DFT results

Li4Ge4AsP3 [R3m]; r2SCAN+D3(BJ) (remark: doubtful: it includes the strain energy of another functional's geometry); ΔEf: -0.38 eV/atom
LuInC3N6 [R3]; PBEsol; ΔEf: -0.34 eV/atom
SrCuBiS3 [Cmcm]; r2SCAN; ΔEf: -1.07 eV/atom
tetragonal ScTiRh [#129]; PET-OMAD-S (machine-learned potential); ΔEf: -0.62 eV/atom
cubic ScZn₂ [#227]; BEEF-vdW; ΔEf: -0.32 eV/atom
tetragonal MgIn₃ [#139]; OFR2; ΔEf: -0.05 eV/atom
rhombohedral CsLi₂As [#166]; AM05; ΔEf: -0.54 eV/atom
tetragonal Nb₂RhSi₂ [#127]; PBEsol; ΔEf: -0.75 eV/atom